With PBEsol, we obtain for an As2Ga3Sb(100) slab (Imm2, no. 44) (film thickness 6.2 Å) an electron affinity of 4.80 eV.
With HSEsol, we obtain for a Cd5S2Se2Te(100) slab (I-4m2, no. 119) (film thickness 6.5 Å) an electron affinity of 3.89 eV.
Calculations on an AlAs2In(11-20) slab (P3m1, no. 156) (film thickness 6.2 Å) with LDA yield an electron affinity of 4.52 eV.
Calculations on a CuPt-ordered AsIn2Sb(11-20) slab (R3m, no. 160) (film thickness 4.5 Å) with PBEsol yield an electron affinity of 3.70 eV.